HSE06 run on titanium orthosilicate (TiSiO4) in P-42_1m, #113, (1 0 0)-oriented surface, 6.6 Å slab finished: surface energy = 0.80 J/m2
r²SCAN run on Y4C2Te in P2_1/m, #11, iodine incorporated on the tellurium sublattice, on 1 of 4 sublattice sites finished: lattice parameter along the a axis = 3.805 Å, cell length b = 12.87 Å, unit cell dimension c = 6.500 Å, mean dopant-site bond length (CN = 8) = 3.269 Å, ΔV/V (per-atom volumes) = 0.455 %